First-principles data

r2SCAN+rVV10 predicts that La5PtSb2 (Pbam) has a zz component of the Pt electric-field-gradient tensor in its principal axis system of 9.97 ×10²¹ V/m² and an EFG asymmetry parameter η at the Pt site of 0.28.
r2SCAN with HSE06 band edges gives Cl(O) in tetragonal BaTiO3 (1b position, fractional coordinates 0.5, 0.5, 0.04, optimal growth conditions for forming the defect) (remark: further charges may be stable; By its imaginary polar vibration the perfect crystal would distort at 0 K, and these numbers are for the undistorted form) a midgap formation energy of 0.64 eV.
r2SCAN predicts that SrRuIrO6 (P312) has a Sr root mean square displacement (1D RMSD) at 0 K of 0.043 Å, a Ru root mean square displacement (1D RMSD) at 0 K of 0.032 Å, an Ir root mean square displacement (1D RMSD) at 0 K of 0.028 Å and an O root mean square displacement (1D RMSD) at 0 K of 0.057 Å.
r2SCAN with spin–orbit coupling gives SrMg5Sb4 (P-3m1) (remark: The undoped crystal's own electrons and holes change the coefficient by 10 μV/K or more up to 10¹⁸ per cm³ at 600 K and up to 10¹⁹ at 900 K, and the second set's often at heavier doping and lower temperature too. Those values hang on the gap, and on giving electrons and holes the same relaxation time. r2SCAN usually makes a gap too narrow. HSE06 gives these bands a gap of 0.71 eV) an undoped conductivity σ divided by scattering time τ at room temperature of 6.6e-06 ×10¹⁸ per Ω m s.
r2SCAN predicts that Ba6Ge2N (P2_1/c) has an effective hole mass along a direction tilted 16° from the normal to the b–c plane of 1.1 m0, a mh* (∥ b) of 2.1 m0 and an effective hole mass along a direction tilted 16° from the c axis of 2.3 m0.
r2SCAN with hybrid band edges gives a-Ti0.9Lu0.1O1.95/MoSe2 monolayer (remark: a learned potential made the glass; this method failed its lab check) a conduction band offset (Ti0.9Lu0.1O1.95 minus MoSe2) of 0.239 eV.
r2SCAN predicts that Hf3Zr3IrSb2 (P-62m) has a zz component of the Ir electric-field-gradient tensor in its principal axis system of 42.4 ×10²¹ V/m², an EFG asymmetry parameter η at the Ir site of 0.00, a size of the Ir NMR quadrupolar coupling CQ of 836 MHz and a highest Ir NQR frequency of 418 MHz.
r2SCAN predicts that the 193Ir Mössbauer spectrum of VFeIrPt (Pmmm) has a Mössbauer quadrupole splitting of iridium of 1.60 mm/s, a zz component of the Ir electric-field-gradient tensor in its principal axis system of 9.05 ×10²¹ V/m² and an EFG asymmetry parameter η at the Ir site of 0.97.
r2SCAN predicts that Zr2Pt2Al (P4/mbm) has a zz component of the Pt electric-field-gradient tensor in its principal axis system of 31.4 ×10²¹ V/m² and an EFG asymmetry parameter η at the Pt site of 0.24.
r2SCAN predicts that VGa (P4/mmm) (remark: The state that began with all its spins parallel has lost its moments, and lies 93 meV per spin above this order in r2SCAN, which is far less than parallel spins do in the model. So its spins don't follow the model, and none of these values can be relied on) has a speed of the fastest magnons of 160 km s⁻¹.
r2SCAN predicts that the 197Au Mössbauer spectrum of SrAgAuZn (R3m) has a Mössbauer quadrupole splitting of gold of 2.53 mm/s, a zz component of the Au electric-field-gradient tensor in its principal axis system of 23.8 ×10²¹ V/m² and an EFG asymmetry parameter η at the Au site of 0.00.
r2SCAN predicts that the 197Au Mössbauer spectrum of Hf4Ag3Au (P4mm) has a Mössbauer quadrupole splitting of gold of -1.67 mm/s, a zz component of the Au electric-field-gradient tensor in its principal axis system of -15.8 ×10²¹ V/m² and an EFG asymmetry parameter η at the Au site of 0.00.